First-principles data

Within HSE06 (partly with r2SCAN force constants) + T-matrix and Boltzmann transport, iron on the silicon site in 3C-silicon carbide (F-43m, cubic) (charge state -1, 5 unpaired electrons, free-carrier scattering neglected, defect concentration 1 × 10²⁰ cm⁻³) (remark: the same calculation in r2SCAN missed its lab check on dopants that give free carriers; the defect's scattering is probably a little low; leaves out scattering by the defect's spin or reorientation) is found to have an average phonon-defect scattering rate at 2 THz of 0.16 ns⁻¹, an average phonon-defect scattering rate at 3 THz of 1.0 ns⁻¹, an average phonon-defect scattering rate at 4 THz of 5.5 ns⁻¹, an average phonon-defect scattering rate at 6 THz of 200 ns⁻¹, an average phonon-defect scattering rate at 8 THz of 110 ns⁻¹ and an average phonon-defect scattering rate at 12 THz of 72 ns⁻¹. Within PBEsol (partly with r2SCAN force constants) + T-matrix and Boltzmann transport, a vacant Ga lattice site in wurtzite gallium nitride (P63mc, hexagonal) (-3 charge state, 1 × 10²⁰ defects per cm³, excluding phonon scattering by free carriers) (remark: the same calculation in r2SCAN missed its lab check on dopants that give free carriers; the defect's scattering is probably a little low; a lower structure may have been missed; this charge state may not be the stable one) is found to have an average phonon-defect scattering rate at 1 THz of 0.33 ns⁻¹, an average phonon-defect scattering rate at 1.5 THz of 1.7 ns⁻¹, an average phonon-defect scattering rate at 2 THz of 5.6 ns⁻¹, an average phonon-defect scattering rate at 3 THz of 34 ns⁻¹, an average phonon-defect scattering rate at 4 THz of 140 ns⁻¹ and an average phonon-defect scattering rate at 6 THz of 98 ns⁻¹. Interstitial fluorine in monoclinic gallium oxide (-1 charge state, 1 × 10²⁰ defects per cm³, excluding phonon scattering by free carriers) was studied in PBEsol (partly with r2SCAN force constants) + T-matrix and Boltzmann transport (remark: the same calculation in r2SCAN missed its lab check on dopants that give free carriers; the defect's scattering is probably a little low), where its average phonon-defect scattering rate at 1.5 THz equals 1.6 ns⁻¹, its average phonon-defect scattering rate at 2 THz equals 8.6 ns⁻¹, its average phonon-defect scattering rate at 3 THz equals 51 ns⁻¹, its average phonon-defect scattering rate at 4 THz equals 82 ns⁻¹ and its average phonon-defect scattering rate at 6 THz equals 90 ns⁻¹. Within HSE06 (partly with r2SCAN force constants) + T-matrix and Boltzmann transport, lanthanum on a lattice site in cubic diamond (carbon) (-1 charge state, 1 × 10²⁰ defects per cm³, excluding phonon scattering by free carriers) (remark: the same calculation in r2SCAN missed its lab check on dopants that give free carriers; from a small supercell, whose images affect the defect strongly) is found to have an average phonon-defect scattering rate at 4 THz of 720 ns⁻¹, an average phonon-defect scattering rate at 6 THz of 64 ns⁻¹, an average phonon-defect scattering rate at 8 THz of 43 ns⁻¹, an average phonon-defect scattering rate at 12 THz of 70 ns⁻¹, an average phonon-defect scattering rate at 16 THz of 140 ns⁻¹ and an average phonon-defect scattering rate at 24 THz of 160 ns⁻¹. Calcium on the gallium site in zincblende gallium arsenide (F-43m, cubic) (-1 charge state, 1 × 10²⁰ defects per cm³, excluding phonon scattering by free carriers) was studied in PBEsol (partly with r2SCAN force constants) + T-matrix and Boltzmann transport (remark: the same calculation in r2SCAN missed its lab check on dopants that give free carriers; the defect's scattering is probably a little low; from a small supercell, whose images affect the defect strongly), where its average phonon-defect scattering rate at 0.5 THz equals 0.39 ns⁻¹, its average phonon-defect scattering rate at 1 THz equals 53 ns⁻¹, its average phonon-defect scattering rate at 1.5 THz equals 59 ns⁻¹, its average phonon-defect scattering rate at 2 THz equals 85 ns⁻¹, its average phonon-defect scattering rate at 3 THz equals 54 ns⁻¹ and its average phonon-defect scattering rate at 4 THz equals 6.7 ns⁻¹. Within PBEsol (partly with r2SCAN force constants) + T-matrix and Boltzmann transport, Sb on B's site in cubic BAs (F-43m) (charge +1, 1 unpaired electron, no free-carrier scattering, 1e20 defects/cm³) (remark: the same calculation in r2SCAN missed its lab check on dopants that give free carriers; leaves out scattering by the defect's spin or reorientation; from a small supercell, whose images affect the defect strongly) is found to have an average phonon-defect scattering rate at 1.5 THz of 20 ns⁻¹, an average phonon-defect scattering rate at 2 THz of 330 ns⁻¹, an average phonon-defect scattering rate at 3 THz of 32 ns⁻¹, an average phonon-defect scattering rate at 4 THz of 73 ns⁻¹, an average phonon-defect scattering rate at 6 THz of 60 ns⁻¹ and an average phonon-defect scattering rate at 8 THz of 67 ns⁻¹. Within r2SCAN + T-matrix and Boltzmann transport, interstitial copper in cubic boron nitride (-1 charge state, 1 × 10²⁰ defects per cm³, excluding phonon scattering by free carriers) (remark: this method missed its lab check on dopants that give free carriers; the defect's scattering is probably a little low) is found to have an average phonon-defect scattering rate at 3 THz of 1.5 ns⁻¹, an average phonon-defect scattering rate at 4 THz of 8.3 ns⁻¹, an average phonon-defect scattering rate at 6 THz of 410 ns⁻¹, an average phonon-defect scattering rate at 8 THz of 190 ns⁻¹, an average phonon-defect scattering rate at 12 THz of 200 ns⁻¹ and an average phonon-defect scattering rate at 16 THz of 190 ns⁻¹. Nitrogen on a lattice site in silicon-I (charge state 0, 1 unpaired spin, N displaced from the lattice site, defect density 1e20 cm⁻³) was studied in PBEsol (partly with r2SCAN force constants) + T-matrix and Boltzmann transport (remark: the same calculation in r2SCAN missed its lab check; leaves out scattering by the defect's spin or reorientation; from a small supercell, whose images affect the defect strongly; sensitive to a small gap between the defect's levels), where its average phonon-defect scattering rate at 1 THz equals 0.25 ns⁻¹, its average phonon-defect scattering rate at 1.5 THz equals 1.5 ns⁻¹, its average phonon-defect scattering rate at 2 THz equals 6.1 ns⁻¹, its average phonon-defect scattering rate at 3 THz equals 86 ns⁻¹, its average phonon-defect scattering rate at 4 THz equals 100 ns⁻¹ and its average phonon-defect scattering rate at 6 THz equals 120 ns⁻¹. Arsenic on the zinc site in wurtzite zinc oxide (+3 charge state, 1 × 10²⁰ defects per cm³, excluding phonon scattering by free carriers) was studied in PBEsol (partly with r2SCAN force constants) + T-matrix and Boltzmann transport (remark: the same calculation in r2SCAN missed its lab check on dopants that give free carriers; the defect's scattering is probably a little low; the longest shear waves are probably too slow), where its average phonon-defect scattering rate at 0.5 THz equals 0.051 ns⁻¹ and its average phonon-defect scattering rate at 1 THz equals 0.77 ns⁻¹. Iron on the silicon site in β-silicon nitride (charge state -1, 5 unpaired electrons, free-carrier scattering neglected, defect concentration 1 × 10²⁰ cm⁻³) was studied in HSE06 (partly with r2SCAN force constants) + T-matrix and Boltzmann transport (remark: the same calculation in r2SCAN missed its lab check on dopants that give free carriers; the defect's scattering is probably a little low; leaves out scattering by the defect's spin or reorientation; this method makes the pure crystal's conductivity far too high), where its average phonon-defect scattering rate at 2 THz equals 0.71 ns⁻¹, its average phonon-defect scattering rate at 3 THz equals 11 ns⁻¹, its average phonon-defect scattering rate at 4 THz equals 30 ns⁻¹, its average phonon-defect scattering rate at 6 THz equals 200 ns⁻¹, its average phonon-defect scattering rate at 8 THz equals 150 ns⁻¹ and its average phonon-defect scattering rate at 12 THz equals 120 ns⁻¹. Within HSE06 (partly with r2SCAN force constants) + T-matrix and Boltzmann transport, lithium on a lattice site in diamond-cubic germanium (charge state -1, 2 unpaired electrons, free-carrier scattering neglected, defect concentration 1 × 10²⁰ cm⁻³) (remark: the same calculation in r2SCAN missed its lab check on dopants that give free carriers; leaves out scattering by the defect's spin or reorientation; rough, as its electronic state depends on the k-points; rough, as an atom is too loosely held to be harmonic) is found to have an average phonon-defect scattering rate at 0.5 THz of 0.32 ns⁻¹, an average phonon-defect scattering rate at 1 THz of 25 ns⁻¹, an average phonon-defect scattering rate at 1.5 THz of 60 ns⁻¹, an average phonon-defect scattering rate at 2 THz of 110 ns⁻¹, an average phonon-defect scattering rate at 3 THz of 85 ns⁻¹ and an average phonon-defect scattering rate at 4 THz of 130 ns⁻¹. Within PBEsol (partly with r2SCAN force constants) + T-matrix and Boltzmann transport, interstitial arsenic in zincblende boron phosphide (F-43m, cubic) (-1 charge state, 1 × 10²⁰ defects per cm³, excluding phonon scattering by free carriers) (remark: the same calculation in r2SCAN missed its lab check on dopants that give free carriers; from a small supercell, whose images affect the defect strongly) is found to have an average phonon-defect scattering rate at 1.5 THz of 0.45 ns⁻¹, an average phonon-defect scattering rate at 2 THz of 1.8 ns⁻¹, an average phonon-defect scattering rate at 3 THz of 22 ns⁻¹, an average phonon-defect scattering rate at 4 THz of 410 ns⁻¹, an average phonon-defect scattering rate at 6 THz of 160 ns⁻¹ and an average phonon-defect scattering rate at 8 THz of 150 ns⁻¹. Interstitial fluorine in α-alumina (R-3c, rhombohedral) (-1 charge state, 1 × 10²⁰ defects per cm³, excluding phonon scattering by free carriers) was studied in HSE06 (partly with r2SCAN force constants) + T-matrix and Boltzmann transport (remark: the same calculation in r2SCAN missed its lab check on dopants that give free carriers; the defect's scattering is probably a little low), where its average phonon-defect scattering rate at 2 THz equals 0.59 ns⁻¹, its average phonon-defect scattering rate at 3 THz equals 3.2 ns⁻¹, its average phonon-defect scattering rate at 4 THz equals 13 ns⁻¹, its average phonon-defect scattering rate at 6 THz equals 130 ns⁻¹, its average phonon-defect scattering rate at 8 THz equals 110 ns⁻¹ and its average phonon-defect scattering rate at 12 THz equals 150 ns⁻¹. Sc on Al's site in wurtzite AlN (P63mc) (neutral, 1e20 defects/cm³) was studied in HSE06 (partly with r2SCAN force constants) + T-matrix and Boltzmann transport (remark: the same calculation in r2SCAN missed its lab check), where its average phonon-defect scattering rate at 2 THz equals 0.39 ns⁻¹, its average phonon-defect scattering rate at 3 THz equals 2.7 ns⁻¹, its average phonon-defect scattering rate at 4 THz equals 16 ns⁻¹, its average phonon-defect scattering rate at 6 THz equals 150 ns⁻¹, its average phonon-defect scattering rate at 8 THz equals 67 ns⁻¹ and its average phonon-defect scattering rate at 12 THz equals 31 ns⁻¹.